Computed values

Q: What does r2SCAN+rVV10 give for the ligand transfer F* + Hacac → acac* + HF, which hands acac to a top Si atom (originally bonded to 3 N and 1 F) on (0001) face of beta-Si3N4 bearing 6.0 fluorine atoms and 6.0 NH per square nanometer (cell area 1.50 nm²)?
A: The new oxygen–silicon bond length in the product is 1.65 Å.